## clean GaAs(110) surface, surface Ga atom (bonded to 3 As, and to O of the adsorbate; 0.5 Å below the adsorbate-free surface's top heavy atom; one of 2 alike) beside intact adsorbed MoO2Cl2, areal coverage of 0.74 per square nanometer
r2SCAN+rVV10 results
length of the shortest gallium–arsenic bond: 2.43 angstrom
longest Ga–As bond: 2.46 angstrom
d(Ga–O_ads): 2.14 angstrom